We ran CCSD(T)//PBE0-D3(BJ) on the gas-phase reaction TeH(NEt2) → Te + HNEt2 (remark: not checked against measurements; the products need a change of spin) and found that its activation enthalpy at 298 K (one step) is 127.3 kJ/mol. When the gas-phase reaction Al(CH2CHCH2)(N(CH3)2)2 → Al(CH2CHCH)(N(CH3)2) + HN(CH3)2 is calculated with CCSD(T)//PBE0-D3(BJ) (remark: the same calculation in ωB97M-V missed its lab check on main-group barriers; the saddle lies below the separated products), the activation enthalpy at 298 K (one step) is 154.9 kJ/mol. We ran r²SCAN-D4//ωB97X-D3(BJ) on the gas-phase protolysis MoO2Cl2 + HN(CH3)2 → MoO2(N(CH3)2)Cl + HCl (remark: the same calculation in ωB97M-V missed its lab check on activation energies) and found that its activation enthalpy at 298 K (from separated reactants, singlet path) is 24.6 kJ/mol. When the silylation channel of the gas-phase TiBr4 + SiHCl3 reaction leading to Ti(SiCl3)Br3 + HBr is calculated with r²SCAN-D4//ωB97X-D3(BJ) (remark: not checked against measurements), the activation enthalpy at 298 K (from separated reactants, singlet path) is 199.1 kJ/mol. When the gas-phase reaction AlMe2Et → AlHMe2 + C2H4 is calculated with ωB97M-V//PBE0-D3(BJ) (remark: this method missed its lab check), the activation enthalpy at 298 K (one step) is 129.4 kJ/mol, the Gibbs energy of activation at 298 K and 1 bar (one step) is 141 kJ/mol, the Gibbs energy of activation at 500 K and 1 bar (one step) is 146 kJ/mol and the Gibbs energy of activation at 700 K and 1 bar (one step) is 151 kJ/mol. We ran ωB97M-V//ωB97X-D3(BJ) on the gas-phase abstraction Al(CH3CH(CH3)O)(CH3)2 + OH → Al(CH3CH(CH3)O)(CH2)(CH3) + H2O (remark: this method missed its lab check on activation energies; the saddle lies below the separated products) and found that its activation enthalpy at 298 K (from separated reactants, doublet path) is -96.5 kJ/mol. When the gas-phase reaction Si(NMe2)3(NEtMe) → Si(NHMe)(NMe2)3 + C2H4 is calculated with PBE0-D3(BJ) (remark: not checked against measurements), the activation enthalpy at 298 K (one step) is 279.2 kJ/mol and the activation entropy at 298 K and 1 bar (one step) is -8 J/(mol K). When the gas-phase protolysis Rh(acac)(cod) + HCl → Rh(cod)Cl + Hacac (Hacac: acetylacetone (enol), acac: acetylacetonate, cod: 1,5-cyclooctadiene) is calculated with r²SCAN-D4//ωB97X-D3(BJ) (remark: the same calculation in ωB97M-V missed its lab check on activation energies; the saddle lies below the separated products), the activation enthalpy at 298 K (from separated reactants, singlet path) is 11.2 kJ/mol. We ran CCSD(T)//PBE0-D3(BJ) on the gas-phase reaction AlH2(NMe2) → AlH + HNMe2 (remark: not checked against measurements) and found that its activation enthalpy at 298 K (one step) is 274.2 kJ/mol. When the gas-phase reaction WBr5 + NH3 → WBr4(NH2) + HBr is calculated with ωB97M(2)//PBE0-D3(BJ) (remark: not checked against measurements; spin-orbit coupling is treated only roughly; the barrier from the reactants' complex may be much higher), the activation enthalpy at 298 K (one step, from separated reactants) is 31.5 kJ/mol. When the gas-phase reaction MoOF4 + Si(OH)(OSiH3)3 → MoO(OH)F3 + SiF(OSiH3)3 (second reactant: a molecular model of a lone silanol; surface modeled: silica) is calculated with r²SCAN-D4//ωB97X-D3(BJ) (remark: not checked against measurements), the activation enthalpy at 298 K (from separated reactants, singlet path) is 9.6 kJ/mol. When the gas-phase reaction SnMe4 + H2O → SnMe3(OH) + CH4 is calculated with r²SCAN-D4//PBE0-D3(BJ) (remark: not checked against measurements; the barrier from the reactants' complex may be much higher), the activation enthalpy at 298 K (one step, from separated reactants) is 117.8 kJ/mol.